Computed values

wulfenite (MoO$_4$Pb) | r2SCAN | κ$_L$ along the highest-κ direction at 300 K (r2SCAN, BTE) 1.40 W/mK
Cd3ZnS4 in P-43m | HSEsol, of the electrons alone, at long wavelengths | Δn 0.000 | real part of the refractive index 2.304
Ba$_4$Bi$_5$Sn$_2$ in P2/m | r2SCAN+rVV10 | crystal density 7.37 g/cm3 | energy above the convex hull of competing phases 38 meV/atom | cohesive energy per atom 3.41 eV atom⁻¹ | total density of states (TDOS) at E$_F$ 0.46 per eV per atom
In3GaBi4 in P-43m | r2SCAN, with independent particles | thin-film extinction coefficient (k) at λ = 193 nm 1.98 | Re(ñ) of the film at 193 nm 0.63
Ho$_2$S$_2$Se in Fddd | HSE06 (remark: 4f levels left out) | computed minimum direct energy gap 2.31 eV
orthorhombic SiS2 in Ibam, temperature: 300, mass of: S, mass: 79.0 | Boltzmann equation in r2SCAN+rVV10, with S's mass set to 79 | relative coherence contribution to the lattice thermal conductivity at 300 K (BTE, r2SCAN, one element's mass changed) 1.00 % | four-phonon contribution to the total scattering rate of heat-carrying phonons at 300 K with one element's mass modified (BTE, r2SCAN) 21.2 % | phonon mean free path at 50% cumulative lattice thermal conductivity at 300 K (BTE, r2SCAN, one element's mass changed) 31.6 nm | κ$_L$ along a at 300 K (BTE, r2SCAN, one element's mass modified) 0.72 W/mK | κ$_L$ along b at 300 K (r2SCAN, phonon BTE, modified mass for one element) 0.80 W/mK | c-axis lattice thermal conductivity at 300 K from the Boltzmann transport equation in r2SCAN with the atomic mass of one element altered 24.37 W/mK
HfOS in P2$_1$3 | r2SCAN | average volume per atom 15 A^3/atom
O$_6$Rh$_2$U in P4$_2$/mnm | r2SCAN | κ$_L$ along the highest-κ direction at 300 K (r2SCAN, BTE) 23.45 W/mK | proportion of κ$_{lat}$ remaining with grain-boundary scattering in 50 nm grains at 300 K (r²SCAN meta-GGA) 42.2 %
Mg2Al2Se4S in P-3m1 | rev-vdW-DF2 | computed minimum direct energy gap 1.33 eV
Mg$_6$O$_8$Si in Fm$\bar{3}$m | PBEsol | crystal density 3.47 g/cm3 | energy above the convex hull of competing phases 28 meV/atom
Ag$_2$CaS$_2$ in P4$_1$2$_1$2 | r2SCAN+rVV10 | crystal density 5.24 g/cm3 | cohesive energy per atom 3.96 eV atom⁻¹
C14 Ru$_2$Sc | PBEsol | Allen–Dynes logarithmic average frequency 16.3 meV | intrinsic London penetration depth 64 nm | ξ$_0$ (clean limit) 33 nm | relative width of the superconducting gap distribution on the Fermi surface 58 % | product λ⟨ω²⟩ of EPC constant and mean square phonon frequency 265 meV²